Calculated properties

- Zn2SnO4 (P4122) with 6.25% of the Sn atoms replaced by Ta (7.7×10²⁰ cm⁻³), periodic array of neutral dopants, at the undoped r2SCAN lattice, no spin-orbit coupling: DFT (r2SCAN) (remark: not checked against measurements) center of the conduction-band Ta d level relative to the valence band edge 4.16 eV, E_min − E_VBM for the Ta d level in the conduction band 3.85 eV, E_top − E_VBM for the Ta d level in the conduction band 4.51 eV, occupancy of the Ta d level in the conduction band 0.0 %, weight on the Ta site of the Ta d level in the CB 59 %